Ir4W3V (Imm2) / HISS (remark: doubtful: it includes the strain energy of another functional's geometry) / enthalpy of mixing ΔH_mix from the Cmmm end members VIr and WIr 16.49 meV atom⁻¹